First-principles data

Task: estimate the PBE0 result for a neutral Te vacancy (site 3 of 8) in Cd7ZnTe8 in P3m1 (48-atom cell).
Answer: theoretical maximum bandgap in the neighbourhood of the Fermi energy 2.027 eV and theoretical energy gap between occupied and unoccupied states 2.027 eV